Computed values

With optB88-vdW//rev-vdW-DF2, we obtain for Ni(CH2CHCH2)Cp adsorbed on Ni-terminated δ-Ni2Si(100) (axes b < a < c) precovered with 4.8 I per nm² (1.05 nm² cell) (remark: the same calculation in rev-vdW-DF2 missed its lab check on clean surfaces) a formation energy w.r.t. Ni(CH2CHCH2)(C5H5)(g) of -1.05 eV.
With r2SCAN+rVV10//rev-vdW-DF2, we obtain for Al(CH3)2* on I-precovered Al-terminated γ-TiAl(110) (7.3 I per nm²) (1.37 nm² cell) (remark: the same calculation in rev-vdW-DF2 missed its lab check on clean surfaces; the surface itself rearranges; the layer rearranges into a lower form than its reference; an adsorbed state may be short-lived; the layer has a lower arrangement that the search missed; the search may have missed a lower arrangement of the layer; may include a further rebuilding of the surface; the slab's lower magnetic state isn't used) an E_form (ref. Al(s), CH4(g), H2(g)) of 0.90 eV.
Calculations on chlorine interstitial defect in a-Ga-Zn-O, Ga/Zn = 5/1 (at a site where it rests at charge -1 as a chloride ion, with Cl bonded to Zn at 2.24 Å, Zn at 2.45 Å, Fermi level at the conduction band minimum, against ½Cl2) with HISS (remark: a learned potential made the glass; not checked against measurements; one site in one model; includes a lasting rearrangement of the glass) yield an E^f (q = -1) of -1.80 eV.
Calculations on NH2NH adsorbed on Ir(111) precovered with 3.1 acac per nm² (1.61 nm² cell, acac: acetylacetonate) with optB88-vdW//rev-vdW-DF2 (remark: the same calculation in rev-vdW-DF2 missed its lab check on clean surfaces; the layer rearranges into a higher form than its reference, and a lower one may exist; the layer has a lower arrangement that the search missed; the search may have missed a lower arrangement of the layer) yield an E_form using NH3 gas and H2 gas as references of 1.10 eV.
Calculations on C occupying one Si site near the interface between (1-100)-oriented 4H-SiC and its SiO2 overlayer (0.3 Å into the amorphous SiO2 from interface 1, at a site bonded to 1 C + 3 O, Fermi level at the VBM of 4H-SiC, against graphite and Si) with HSE06 (remark: one site in one model; not checked against measurements) yield a defect formation energy E_f for q = +2 of 6.05 eV, a defect formation energy E_f for q = +1 of 5.62 eV and a defect formation energy E_f for q = 0 of 5.06 eV.
With rev-vdW-DF2, we obtain for CH2OH on Ru(10-15) with 1.2 DMBD nm⁻² preadsorbed (1.69 nm² cell, dmbd: 2,3-dimethylbutadiene) (remark: this method missed its lab check on clean surfaces) a formation energy (gas-phase references: CH4, H2O, H2) of 0.37 eV.
Calculations on O interstitial in amorphous In-Ga-Zn-O (In:Ga:Zn = 1:2:1) (at a site where it rests at charge 0 as a peroxide ion, with O bonded to Ga at 1.91 Å, Zn at 1.94 Å, and O bonded to Ga at 1.87 Å, Fermi level at the conduction band minimum, against ½O2) with HISS (remark: a learned potential made the glass; not checked against measurements, and a related check on crystals missed; one site in one model; includes a lasting rearrangement of the glass) yield an E^f (q = -2) of -2.44 eV.
With DD-PBE0, we obtain for F interstitial in amorphous In-Ga-Zn-O (In:Ga:Zn = 1:1:2) (at a site where it rests at charge -1 as a fluoride ion, with F bonded to Ga at 1.91 Å, In at 2.22 Å, Fermi level at the conduction band minimum, against ½F2) (remark: a learned potential made the glass; not checked against measurements; one site in one model; includes a lasting rearrangement of the glass) an E^f (q = -1) of -3.68 eV.
With rev-vdW-DF2, we obtain for CCHC(ads) on N-precovered Rh(111) with an N areal density of 6.0 × 10^14 cm⁻² (1.01 nm² cell) (remark: this method missed its lab check on clean surfaces; the layer has a lower arrangement that the search missed) an E_form using CH4 gas and H2 gas as references of 4.75 eV and a shift in adsorption energy vs. the clean surface (positive if weaker) of 0.89 eV.
With RPBE//rev-vdW-DF2, we obtain for CH3CCHC(CH2)O on the Ni/Si-terminated NiSi(010) surface (b < a < c setting) (remark: the same calculation in rev-vdW-DF2 missed its lab check) a formation energy (gas-phase references: CH4, H2O, H2) of 5.49 eV.
With r2SCAN+rVV10//rev-vdW-DF2, we obtain for Co(CO) on Al/Co-terminated CoAl(110) with 5.5 preadsorbed AlCl per nm² (0.91 nm² cell) (remark: the same calculation in rev-vdW-DF2 missed its lab check on clean surfaces; the slab's lower magnetic state isn't used) a formation energy ΔEf with respect to solid cobalt and gaseous CH4, H2O and H2 of 1.75 eV.
With HSE06, we obtain for an O-vacancy defect near the HfO2(100) (orthorhombic)/SiO2 (amorphous) interface (0.3 Å into the orthorhombic HfO2 from interface 2, at a site bonded to 2 Hf + 1 Si, Fermi level at the VBM of orthorhombic HfO2, against O2 molecules) (remark: one site in one model; not checked against measurements) a defect formation energy E_f for q = 0 of 5.58 eV, a defect formation energy E_f for q = -1 of 10.78 eV and a defect formation energy E_f for q = -2 of 16.32 eV.
Calculations on H_i near the Al2SiO5/GaN(0001) interface (1.8 Å into the amorphous Al2SiO5 from interface 1, the Ga face, (0001), of GaN against Al2SiO5, bonded to 1 O at charge +1, bonded to 1 Si at charge -1, Fermi level at the VBM of GaN, against H2 molecules) with HSE06 (remark: one site in one model; its depth differs with its charge; not checked against measurements) yield a defect formation energy E_f for q = +1 of -2.65 eV.
Calculations on Ti(CH3CH(CH3)O)3(CH3C(CH3)O) adsorbed on Si/Ti-terminated Ti5Si3(0001) with RPBE//rev-vdW-DF2 (remark: the same calculation in rev-vdW-DF2 missed its lab check; the program warned about an electronic state) yield a formation energy ΔEf with respect to solid titanium and gaseous CH4, H2O and H2 of 7.02 eV.
Calculations on SiHI2 adsorbed on the Si-terminated TaSi2(10-12) surface pre-covered by 6.5 I nm⁻² (1.53 nm² cell) with RPBE//rev-vdW-DF2 (remark: the same calculation in rev-vdW-DF2 missed its lab check on clean surfaces; the surface itself rearranges; the layer rearranges into a higher form than its reference, and a lower one may exist; the search may have missed a lower arrangement of the layer) yield a formation energy (gas-phase references: HI, SiH4, H2) of 0.61 eV.
Calculations on Ga on Si's site near the interface of amorphous SiO2 on amorphous InGaZnO4 (0.1 Å into the amorphous SiO2 from interface 1, at a site bonded to 4 O, Fermi level at the VBM of amorphous InGaZnO4, against α-Ga and Si) with r2SCAN (remark: one site in one model; not checked against measurements) yield a defect formation energy E_f for q = 0 of 4.84 eV and a defect formation energy E_f for q = -1 of 5.16 eV.
With RPBE//rev-vdW-DF2, we obtain for Al(N(CH3)2)Cp adsorbed on Al-terminated Ni2Al3(10-11) (remark: the same calculation in rev-vdW-DF2 missed its lab check) a formation energy ΔEf with respect to solid aluminum and gaseous CH4, NH3 and H2 of 7.89 eV.
With optB88-vdW//rev-vdW-DF2, we obtain for Al(N(CH3)2)Cp adsorbed on Al-terminated D023-ZrAl3(110) (remark: the same calculation in rev-vdW-DF2 missed its lab check) a formation energy ΔEf with respect to solid aluminum and gaseous CH4, NH3 and H2 of 5.14 eV.
Calculations on Ti(N(CH3)2)3Cp adsorbed on Si-terminated C54-TiSi2(111) precovered with 17.6 Ti per nm² (1.82 nm² cell) with r2SCAN+rVV10//rev-vdW-DF2 (remark: the same calculation in rev-vdW-DF2 missed its lab check on clean surfaces) yield a formation energy relative to gas-phase Ti(N(CH3)2)3Cp of -3.77 eV.
With optB88-vdW//rev-vdW-DF2, we obtain for C* on F-precovered, Si-terminated tetragonal WSi2(112) (4.8 F/nm²) (1.24 nm² cell) (remark: the same calculation in rev-vdW-DF2 missed its lab check on clean surfaces; the surface itself rearranges) an E_form using CH4 gas and H2 gas as references of 2.19 eV and a shift in adsorption energy vs. the clean surface (positive if weaker) of 0.10 eV.
Calculations on F_O in amorphous Ga-Zn oxide (Ga:Zn = 2:1) (at an O site originally bonded to Ga at 1.82 Å, Ga at 1.95 Å, Zn at 1.98 Å, Fermi level at the conduction band minimum, against ½F2 and ½O2) with r2SCAN (remark: a learned potential made the glass; not checked against measurements; one site in one model) yield an E^f (q = +1) of -0.42 eV.
Calculations on H_i close to the Si(001)–Si4O5N2 boundary (0.0 Å into the amorphous Si4O5N2 from interface 1, bonded to 1 Si at charge +1, bonded to 1 Si at charge -1, Fermi level at the VBM of Si, against H2 molecules) with HSE06 (remark: one site in one model; includes a wider rearrangement of the stack; not converged with the cell's size; not checked against measurements) yield a defect formation energy E_f for q = -1 of 0.90 eV.
Calculations on O interstitial in low-density amorphous InGaZnO4 (5.24 g/cm³) (mean over sites, Fermi level at the conduction band minimum, against ½O2) with HSE06 (relaxed in HSE06) (remark: a learned potential made the glass; not checked against measurements, and a related check on crystals missed) yield an E^f (q = -1) of 0.11 eV.
Calculations on HfCp2Cl adsorbed on Si-terminated HfSi(210) (axes b < c < a) with RPBE//rev-vdW-DF2 (remark: the same calculation in rev-vdW-DF2 missed its lab check) yield a formation energy ΔEf with respect to solid hafnium and gaseous CH4, HCl and H2 of 10.10 eV.